GW (G0W0 from HSE06) predicts that Cs2SnF6 (space group Fm-3m) has a calculated minimum direct band gap of 10.63 eV.